magnesium cadmium sulfide (Mg3CdS4) (space group P-43m)
functional: DFT-HSE06
V/N: 23.4 Å^3/atom

magnesium zinc tin selenide (Mg2ZnSnSe4) (space group I-42m)
functional: SCAN+rVV10
V/N: 27.4 Å^3/atom

lutetium aluminum tantalum oxide (LuAlTa2O8) (space group P2)
functional: OFR2
V/N: 11.3 Å^3/atom

ZrMnZn4 intermetallic (space group F-43m)
functional: DFT-r2SCAN
V/N: 15.1 Å^3/atom

S2 Te1 Zn3 (space group Cmc21)
functional: DFT-HSE06
V/N: 22.6 Å^3/atom

indium oxide (InO) (space group I4/mmm)
functional: DFT-PBEsol
V/N: 18.2 Å^3/atom

Ge1 Hg2 P4 Si1 (space group I-4)
functional: MACE-MPA-0+D3(BJ) (machine-learned potential)
V/N: 21.5 Å^3/atom

Zr4NiBi2 intermetallic (space group I4/mcm)
functional: MACE-MPA-0 (machine-learned potential)
V/N: 23.2 Å^3/atom

W4Cr5 (space group I4/mmm)
functional: DFT-PBEsol
V/N: 13.3 Å^3/atom

Nb2SnPb3 (space group Fdd2)
functional: DFT-r2SCAN
V/N: 23.9 Å^3/atom

Cr6N2AsP (space group I-42m)
functional: HSE12
remark: doubtful
V/N: 11.6 Å^3/atom

Ti2Ag intermetallic (space group I4/mmm)
functional: DFT-PBEsol
V/N: 16.6 Å^3/atom

Au1 Ba4 P1 S1 Se1 (space group Pm)
functional: DFT-PBEsol
V/N: 34.5 Å^3/atom

zirconium titanium oxide (ZrTiO4) (space group Pmc21)
functional: DFT-HSE06
V/N: 12.9 Å^3/atom

barium hafnium manganese oxide (Ba3Hf2MnO9) (space group P-3m1)
functional: DFT-PBEsol
V/N: 13.2 Å^3/atom

SrTl3 intermetallic (space group Pm-3m)
functional: PET-MAD-S 1.6 (machine-learned potential)
V/N: 30.3 Å^3/atom

In2 La1 Sc2 Y1 Zn2 (space group P-4m2)
functional: DFT-HSE06
V/N: 24.2 Å^3/atom

BaAgGa3 (space group I4mm)
functional: DFT-PBEsol
V/N: 22.2 Å^3/atom

chromium indium chloride (Cr2InCl6) (space group P-31m)
functional: DFT-r2SCAN
V/N: 26.7 Å^3/atom

AgAuSn8 (space group C222)
functional: vdW-DF3-opt2
V/N: 25.7 Å^3/atom

CsKTeSe (space group P3m1)
functional: DFT-r2SCAN
V/N: 44.8 Å^3/atom

lithium barium calcium phosphide (Li2BaCaP2) (space group C2/m)
functional: DFT-PBEsol
V/N: 21.3 Å^3/atom

Ba1 Bi2 Ca2 S1 Sr1 (space group Fmm2)
functional: DFT-r2SCAN
V/N: 35.4 Å^3/atom

beryllium sulfide (BeS) (space group P-3m1)
functional: PET-OMat-S+D3(BJ) (machine-learned potential)
V/N: 15.1 Å^3/atom